intermetallic Ti4IrAu (P4/mmm, #123) | PET-MAD-S 1.6 (machine-learned potential) | formation energy -0.57 eV per atom
intermetallic VPd3, thin (111)-oriented layer, about 11 Å thick | r²SCAN | magnetic moment 0.43 μB per atom
WMnFeAl (F-43m), (110) surface, 10.3 Å film | SOGGA | density of states within about 0.2 eV of the Fermi level 0.714 states/eV per atom | spin polarisation near the Fermi level -25.27 % | largest spin moment on one atom 2.419 μB
intermetallic HfZrBi(100) surface (I4mm, #107), 11.2 Å film | r²SCAN | work function 3.72 eV
ordered Ba0.5Sr0.5Te (R3m, #160), antimony substituting for tellurium (site 2 of 2), 1 in 14 | BLYP+D3 (remark: doubtful: it includes the strain energy of another functional's geometry) | substitution energy 2.39 eV
intermetallic Ca2PtPd(110) surface (Fm-3m, #225), 7.3 Å film | HSEsol | work function 3.36 eV
ordered In0.25Al0.75As0.25Sb0.75 (Amm2, #38), gallium substituting for aluminum (next to 1 As and 3 Sb), 1 in 12 | PET-OMAD-S+D3(BJ) (machine-learned potential) | substitution energy 0.02 eV
CoNi7Si2Ge2 (Pm, #6), iron substituting for nickel (next to 1 Co, 1 Ge, 7 Ni and 4 Si), 1 in 14 | MGGAC | density of states within about 0.4 eV of the Fermi level 0.536 states/eV per atom
beryllium zinc oxide (Be3ZnO4) (I-42m, #121), (100) slab, 8.0 Å film | HSE | computed smallest direct gap 2.004 eV
ordered TiSnS2.5Se1.5 (Cm, #8), nitrogen substituting for sulfur (site 3 of 4), 1 in 10 | GGA-PBEsol | density of states within about 0.4 eV of the Fermi level 0.283 states/eV per atom
intermetallic CaZr4Zn5 (P4/mmm, #123) | AM05 (remark: doubtful: it includes the strain energy of another functional's geometry) | formation energy -0.22 eV per atom
intermetallic Nb2W4PtAl (Pm, #6) | HSE (remark: doubtful: it includes the strain energy of another functional's geometry) | energy of mixing from W6PtAl and Nb6PtAl in the Pm-3 structure 35.60 meV/atom